Simulation summary

- InGaZnO4 (amorphous, low density, 5.24 g/cm³), O atom (bonded to 2 Ga and 1 Zn; 2.47 Å from the defect) at interstitial H (charge +1; as a hydroxyl; nearest metals Ga at 2.3 Å, Zn at 2.6 Å, In at 2.6 Å, Zn at 3.1 Å and Zn at 3.4 Å): HSE06 on r2SCAN geometries (remark: such values missed their lab check; a learned potential made the glass) ¹⁷O quadrupolar coupling constant C_Q 4.15 MHz